First-principles data

We ran PBEsol on the NbTa(010) surface (space group Cmmm) (d_slab = 9.3 Å) and found that its surface energy is 2.43 J/m2.

We ran LDA+U on the (100) surface of Cd2ZnTe3 (space group Imm2) (8.9 Å film) (remark: doubtful: it includes the strain energy of another functional's geometry) and found that its surface energy is 0.35 J/m2.